Calculated properties

Formula	Symmetry	Functional	min. optical phonon freq. at Γ (imag. as negative) [cm-1]
Rh4Ir6NiRu	P-1	PET-OMat-S (machine-learned potential)	105.2